Simulation summary

[DFT (r2SCAN)] Lu₄PbBaO₈ (space group Amm2), biaxial ε∥ = +1.5%, (001) plane: calculated electronic band gap = 3.2 eV
[DFT (LDA)] Sr₂Sb₂O₅ (space group C2/m) (remark: doubtful: it relaxed to a cell whose proportions differ from the given one's by over 8%): electron effective mass = 1.88 m_e
[DFT (PBEsol)] RhTiLiGe (space group F-43m), cell parameters taken from LiHfRhGe: calculated electronic band gap = 1.0 eV
[DFT (r2SCAN)] Pd₂NiW₃Ti₆ (space group Immm): average distance d_avg from Pd to the 8 nearest atoms = 2.716 Å
[DFT (PBEsol)] Al₂Ga₂InAs₅ (space group I-4m2): second-order elastic constant C13 = 50.53 GPa, second-order elastic constant C33 = 101.3 GPa, second-order elastic constant C44 = 47.93 GPa, Voigt-Reuss-Hill Poisson ratio ν_VRH = 0.266, empirical Vickers hardness estimate = 5.645 GPa, longitudinal wave speed cL in a polycrystal = 4.965 km/s
[DFT (PBEsol)] barium indate (space group P2₁/c): formation enthalpy = -2.0 eV per atom
[SevenNet-0 (machine-learned potential)] AgAu5In2 (space group I4/mmm): V/N = 19 A^3/atom
[DFT (PBEsol)] AlCoRhNi (space group Pmmm): compression modulus = 201 GPa
[DFT (PBEsol)] Na2LaScSeS3 (space group Pm), -1% biaxial strain in the (010) plane (remark: without LO-TO splitting): highest phonon wavenumber at q = 0 (without LO–TO splitting) = 279 cm^-1
[hybrid DFT (HSE06)] NiIn2 (space group Fm-3m), +2% biaxial strain in the (001) plane: V/N = 20 A^3/atom
[DFT (PBEsol)] MnCo4Cd2In (space group Pmmm): formation enthalpy = 0.3 eV per atom
[DFT (PBEsol)] Ca2ReNi2 (space group C2/m): average distance from the Re site to its 4 nearest neighbors = 2.393 Å